Simulation summary

Formula, Symmetry, Method, Remark, Mean atomic volume [Å^3/atom]
TlMgScI2Br4, C2, r2SCAN, -, 35.6
MoNbO4, P-421m, CHGNet 0.3.0 (machine-learned potential), doubtful: it relaxed to a cell whose proportions differ from the given one's by over 8%, 12.5